DFT results

We ran transition-state theory on ωB97M-V//r2SCAN+rVV10 on tetrakis(ethylmethylamido)hafnium adsorbed on clean a-HfO₂ surface (surface cell area 1.19 nm²) (remark: not checked against measurements; crowded by its periodic images; one patch of a glass that a learned potential made; the adsorbed molecule has a nearly broken bond) and found that its Arrhenius activation energy of molecular desorption (250 °C) is 3.88 eV, its log10 of the rate constant of molecular desorption in s⁻¹ (150 °C) is -24.0, its log10 of the rate constant of molecular desorption in s⁻¹ (250 °C) is -15.1, its log10 of the rate constant of molecular desorption in s⁻¹ (350 °C) is -9.1 and its log10 of the rate constant of molecular desorption in s⁻¹ (450 °C) is -4.8.